According to DFT (LDA), trigonal K₂BiAsSnS₆ (P3, No. 143) (+2% biaxial strain in the (0001) plane) has a theoretical E_g of 1.26 eV. At the DFT-r2SCAN level, tetragonal HfCoPtSi₂ (I-4m2, No. 119) shows a theoretical E_g of 0.00 eV.